LAK on r2SCAN geometries run on low-density a-InGaZnO4 model with ρ = 5.24 g·cm⁻³, Zn atom (neighbours O at 1.93, 1.96, 2.05 and 2.18 Å; nearest metal Ga at 2.78 Å; 3.12 Å from the defect) at interstitial H (charge +1; as a hydroxyl; nearest metals In at 2.6 Å, In at 2.7 Å, Ga at 3.0 Å, Ga at 3.1 Å and Zn at 3.1 Å) (remark: such values missed their lab check; a learned potential made the glass) finished: quadrupole coupling C_Q of ⁶⁷Zn = -29.9 MHz, field-gradient asymmetry η = 0.49